Calculated properties

compound & space group & case & theory & remark & result \\
\hline
MgZnO2 & R-3m & - & rigid-ion Morse (force field) & - & relative energy E$_{rel}$ (reference: R3m structure) -117.8 meV/atom \\
In1 O3 W1 & Pm$\bar{3}$m & - & PET-OMat-S (machine-learned potential) & - & lowest zone-center optical phonon frequency (negative if imaginary) 86.43 cm-1 \\
IrO2 & P42/mnm & -0.75% biaxial strain in the (001) plane & PBEsol & - & DOS within ~0.2 eV of E$_{F}$ 0.468 states/eV per atom; ΔE vs. the undeformed cell 1.958 meV/atom; avg. in-plane stress (+ = tension) -3.643 GPa \\
Ag1 Ni2 Ti1 & Fm$\bar{3}$m & - & r2SCAN & - & DOS within ~0.2 eV of E$_{F}$ 0.870 states/eV per atom; average band velocity magnitude at E$_{F}$ 3.660 10⁵ m/s \\
La3 O6 Y1 & Cm & - & HSEsol & - & theoretical energy band gap 5.34 eV \\
Fe1 Ge2 & Fmmm & +2% isotropic strain within the (110) plane & CHGNet 0.3.0 (machine-learned potential) & - & average volume per atom 14.6 Å³ per atom \\
Au3 Pd1 Sn4 & P2/m & [100] axis strained uniaxially by -2% & PET-OMat-S (machine-learned potential) & - & ΔE vs. the undeformed cell 2.874 meV/atom; longitudinal stress in uniaxial tension (+) or compression (−) -2.090 GPa \\
Sn1 Te4 Zr1 & - & 2D sheet, isotropic in-plane strain of +1.6% & r²SCAN+D3(BJ) & - & E$_{vac}$ − E$_{F}$ 5.56 eV \\
Co3 Ho2 Si5 & Ibam & - & PBE & - & unit-cell parameter a 9.488 Å; unit cell dimension b 11.28 Å; c-axis lattice parameter 5.508 Å \\
Al2 Lu1 O6 Y1 & P$\bar{3}$m1 & -3.6% isotropic strain within the (0001) plane & optB88-vdW & - & theoretical lowest direct band-gap energy E$_{dir}$ 4.331 eV \\
ordered In$_{0.5}$Ga$_{0.5}$As$_{0.5}$Sb$_{0.5}$ & Pmm2 & lattice fixed to that of InGaPSb & PBE & without LO-TO splitting & highest Γ-point phonon frequency 229 cm-1 \\
Al3 O6 Sc1 & R3 & - & PBE & - & B$_{0}$ 206 GPa \\
L12 NbRu$_{3}$ & Pm$\bar{3}$m & at a pressure of 7.5 GPa & PBEsol & without LO-TO splitting & highest Γ-point phonon frequency 225 cm-1 \\
ordered CaSe$_{0.75}$Te$_{0.25}$ & Cm & - & PBEsol+D3(BJ) & doubtful: it includes the strain energy of another functional's geometry & E$_{f}$ -1.57 eV per atom \\
B7 N8 Sc1 & Cm & - & PBE+D3(BJ) & - & theoretical energy band gap 1.07 eV \\
C1 Cr1 N1 Ti1 & Cm & [010] axis strained uniaxially by +2.4% & PBE & - & net magnetic moment μ 0.00 μB/atom \\
Y2Sc2InN5 & C2/m & - & PBEsol & - & unit-cell parameter a 10.99 Å; unit cell dimension b 3.320 Å; c-axis lattice parameter 8.056 Å; mass density 5.897 g cm⁻³; mean NN distance 2.276 Å \\
As1 Ga6 N3 P2 & P3m1 & +2.4% isotropic strain within the (0001) plane & PBEsol & - & DOS within ~0.4 eV of E$_{F}$ 0.074 states/eV per atom; ΔE vs. the undeformed cell 11.30 meV/atom; avg. in-plane stress (+ = tension) 4.686 GPa \\
C3 Ge1 Pb3 Sn1 & R3m & - & PBE & - & DOS within ~0.2 eV of E$_{F}$ 0.382 states/eV per atom \\
Au1 Hf1 & Pm$\bar{3}$m & - & PBEsol & - & mass density 16.38 g cm⁻³; mean NN distance 2.913 Å; unit-cell parameter a 3.364 Å; ⟨d$_{NN}$⟩ (Au site, 8-fold coordination) 2.913 Å \\
SnGe3Se4 & Pm & - & SevenNet-l3i5 (machine-learned potential) & - & E$_{f}$ -0.28 eV per atom \\
ordered Mg$_{0.2}$Cd$_{0.6}$Zn$_{0.2}$Te & Cm & - & SevenNet-l3i5 (machine-learned potential) & - & B$_{0}$ 36 GPa \\
Al1 N1 & - & 2D sheet, isotropic in-plane strain of -0.8% & PET-OMat-S (machine-learned potential) & - & ΔE vs. the undeformed cell 3.533 meV/atom; avg. in-plane σ$_{2D}$ (tension > 0) -1.700 N/m \\
Co1 Fe4 Mn2 Ni1 & R3m & - & MACE-MPA-0 (machine-learned potential) & - & average volume per atom 11.3 Å³ per atom \\